| Formula | System | Method | Remark | Result |
|---|---|---|---|---|
| gaseous HfH2 | name: hafnium dihydride | PBE0-D3(BJ)//ωB97X-D3(BJ) | - | adiabatic electron affinity 0.59 eV |
| gaseous B(OH2) | name: aquaboron | PBE0-D3(BJ)//ωB97X-D3(BJ) | not checked against measurements; the neutral has a lower form; this method's vertical and adiabatic electronic energies are in an impossible order, so at least one is poor | adiabatic electron affinity (the anion is in loosely held pieces) 5.48 eV |
| gaseous MoCl3(NCMe)2 | name: bis(acetonitrile)trichloromolybdenum | ωB97M-V//ωB97X-D3(BJ) | not checked against measurements; a ground state's spin is unsure; the ion may have a lower form | adiabatic electron affinity (the anion is in loosely held pieces) 1.79 eV |
| gaseous Hf(OMe)3(OSiMe3) | name: trimethoxo(trimethylsiloxo)hafnium | B2GP-PLYP-D3(BJ)//ωB97X-D3(BJ) | not checked against measurements; the ion is at best metastable | adiabatic electron affinity -0.67 eV; anion vertical detachment energy 1.18 eV |
| gaseous SnH2(CO) | name: carbonyldihydridotin | PBE0-D3(BJ)//ωB97X-D3(BJ) | not checked against measurements; another form is lower in this method | adiabatic electron affinity (the anion is in loosely held pieces) 0.79 eV; anion vertical detachment energy (the anion is in loosely held pieces) 1.30 eV |